Calculated properties

## Mn3WO6 [R-3], Mn_i⁰ defect, supercell size: 40 atoms
HSE06 results
remark: not the ground state
largest host-atom relaxation distance: 0.520 Å